harmonic transition-state theory on r²SCAN+rVV10//rev-vdW-DF2 gives the surface reaction CH₂CH₂I* + O* ⟶ CH₂ICH* + OH* on the Ru(0001) slab (remark: the same calculation in rev-vdW-DF2 missed its lab check on barriers; only an estimate, as no saddle converged; a reactant or product has no intact minimum) a log10 of the backward rate constant in s⁻¹ (300 °C, per site at unit coverages) of 8.8.
harmonic transition-state theory on r²SCAN+rVV10//rev-vdW-DF2 gives the reaction Si2H6* → SiH3SiH2* + H* on Si/Ti-terminated C54-TiSi2(131) (axes a < b < c) (remark: the same calculation in rev-vdW-DF2 missed its lab check on barriers; an adsorbate has partly split) a log10 of the backward rate constant in s⁻¹ (300 °C, per site at unit coverages) of 7.3.
harmonic transition-state theory on r²SCAN+rVV10//rev-vdW-DF2 predicts that the reaction NH3* + Cl* → NH2* + HCl* on Al-terminated γ-TiAl(110) (remark: the same calculation in rev-vdW-DF2 missed its lab check on barriers; the slab's lower magnetic state isn't used) has a log10 of the backward rate constant in s⁻¹ (300 °C, per site at unit coverages) of 7.7.
harmonic transition-state theory on r²SCAN+rVV10//rev-vdW-DF2 predicts that the reaction Al(CH3)2(Cp)* → Al(CH3)(Cp)* + CH3* on Al-terminated θ-CuAl2(001) (remark: the same calculation in rev-vdW-DF2 missed its lab check on barriers; a bond is so stretched that an adsorbate may be little more than its pieces) has a log10 of the backward rate constant in s⁻¹ (300 °C, per site at unit coverages) of 9.7.
harmonic transition-state theory on RPBE//rev-vdW-DF2 gives *Mo(N(CH₃)₂)4 → *Mo(CH₃NCH₂)(N(CH₃)₂)3 + *H over C/Mo(110) (C precoverage 9.1 atoms/nm²) (slab area 1.75 × 10⁻¹⁴ cm² per cell) (remark: the surface itself rearranges; the layer rearranges into a lower form than its reference; the layer has a lower arrangement that the search missed; counts from the reactant's rearranged layer; may include a further rebuilding of the surface) a log10 of the backward rate constant in s⁻¹ (300 °C, per site at unit coverages) of -6.6.
harmonic transition-state theory on r²SCAN+rVV10//rev-vdW-DF2 predicts that amidine formation on Rh(111) via Me-amd(ad) + H₂O₂(ad) → HMe-amd(ad) + OOH(ad) (HMe-amd: N,N'-dimethylacetamidine, Me-amd: N,N'-dimethylacetamidinate) (remark: the same calculation in rev-vdW-DF2 missed its lab check on barriers; a bond is so stretched that an adsorbate may be little more than its pieces; the slab's lower magnetic state isn't used; further bonds break past the saddle) has a log10 of the backward rate constant in s⁻¹ (300 °C, per site at unit coverages) of 12.1.
harmonic transition-state theory on RPBE//rev-vdW-DF2 gives H atom transfer from adsorbed CH₂N to the Si-terminated (112) surface of tetragonal MoSi₂, leaving HCN* (remark: the surface itself rearranges; the barrier may be too low, as DFT didn't follow the whole path) a log10 of the backward rate constant in s⁻¹ (300 °C, per site at unit coverages) of 2.3.
harmonic transition-state theory on RPBE//rev-vdW-DF2 gives the reaction MoCp2(NH)* → MoCp(NH)* + (Cp)* on Mo/N-terminated β-Mo2N(001) (remark: the barrier may be far too high, as the path may not begin at the reactant's lowest pose) a log10 of the backward rate constant in s⁻¹ (300 °C, per site at unit coverages) of -0.8.
harmonic transition-state theory on optB88-vdW//rev-vdW-DF2 predicts that the reaction TiCpCl2* + AlH(CH3)2Cl* → TiHCpCl2* + Al(CH3)2Cl* on Al-terminated Al3Ti(110) (remark: the same calculation in rev-vdW-DF2 missed its lab check on barriers; an adsorbate has partly split; a much lower path may exist) has a log10 of the backward rate constant in s⁻¹ (300 °C, per site at unit coverages) of 3.8.
harmonic transition-state theory on rev-vdW-DF2 predicts that the reaction Ta(CH3)3Cl2* + Al* → Ta(CH3)3Cl* + AlCl* on Al-terminated Al3Ta(110) (remark: this method missed its lab check on barriers; the path may rise further; only an estimate, as no saddle converged) has a log10 of the backward rate constant in s⁻¹ (300 °C, per site at unit coverages) of -0.8.
harmonic transition-state theory on rev-vdW-DF2 predicts that CCCC(a) → CCC(a) + C(a), CoAl(110), Al/Co termination (remark: this method missed its lab check on barriers; the program warned about an electronic state) has a log10 of the backward rate constant in s⁻¹ (300 °C, per site at unit coverages) of 0.5.